First-principles data

Formula; Case; Method; Remark; Result
α-cristobalite SiO2(101) with 4.9 single silanols per nm²; etch step (*O)3SiF + HF(g) → (*O)2SiF2 + *OH (HF breaking the Si-O back bond), 1.63 nm² cell; ωB97M-V//r²SCAN+rVV10 with a CCSD(T) cluster correction; r2SCAN+rVV10 missed its lab check on barriers; "activation energy Ea, referenced to the adsorbed state 1.71 eV; saddle-point energy relative to the separated reactants 1.11 eV; backward reaction barrier 0.94 eV"
bare Si(001)-(2×1) surface, biaxial strain +3.0%; "reaction SiHCl3(g) → SiHCl2* + Cl* (dissociative adsorption; the two halves go to the two atoms of one dimer) at whichever two nearby dimer atoms give the lowest path (bare Si and bare Si), slab model with a 2.51 nm² lateral cell"; RPBE//r²SCAN+rVV10; "r2SCAN+rVV10 missed its lab check on barriers; a barrierless path may exist"; "Ea (relative to the adsorbed state) 0.17 eV; ΔETS with reactants at infinite separation as reference 0.33 eV; backward reaction barrier 1.93 eV; overall activation energy, largest rise from any state to a later one 0.33 eV"